According to ωB97M-V//ωB97X-D3(BJ), dissociative ionization of gas-phase OCH3 by electron impact to give HCHO⁺ + H + 2e⁻ (parent molecule: methoxy radical) (remark: not checked against measurements) has a thermochemical threshold energy at 0 K of 11.69 eV.

At the CCSD(T)//ωB97X-D3(BJ) level, the gas-phase dissociative electron attachment e⁻ + Te(iPr)F → Te(iPr) + F⁻ (remark: not checked against measurements; a structure keeps a stray imaginary mode) shows a thermochemical threshold energy at 0 K of 0.27 eV.

At the r2SCAN-D4//ωB97X-D3(BJ) level, the gas-phase dissociative ionization e⁻ + GeCl3(StBu) → GeCl2(StBu) + Cl⁺ + 2 e⁻ (remark: not checked against measurements) shows a thermochemical threshold energy at 0 K of 16.70 eV.

According to PBE0-D3(BJ)//ωB97X-D3(BJ), the gas-phase ion-pair formation e⁻ + MoCl5(OMe2) → MoCl4(OMe2)⁺ + Cl⁻ + e⁻ (remark: not checked against measurements) has a thermochemical threshold energy at 0 K of 6.42 eV.